Compound & Symmetry & Case & Method & Remark & Result \\
\hline
TiNiC & P-62m & - & SOGGA & - & electronic DOS in a window of about ±0.4 eV centered on the Fermi energy 0.513 states/eV per atom \\
PtAu3 & P-6m2 & (11-20) surface, 7.0 Å film & LDA & doubtful: it includes the strain energy of another functional's geometry & surface energy 1.92 J/m2 \\